First-principles data

[PET-MAD-S 1.6 (machine-learned potential)] CsCaTlF4 [I4mm, No. 107]: frequency of the lowest Γ-point optical mode (negative values denote imaginary frequencies) = -58.31 cm-1
[DFT-HSE06] GdCuO2 [P6_3/mmc, No. 194]: frequency of the lowest Γ-point optical mode (negative values denote imaginary frequencies) = 31.35 cm-1
[PET-MAD-S 1.6 (machine-learned potential)] TiTa2W3 [P4/mmm, No. 123]: average volume per atom = 16.6 Å³ per atom
[DFT-HSE06] In2Ga4NP4As [P1, No. 1]: calculated band gap = 1.06 eV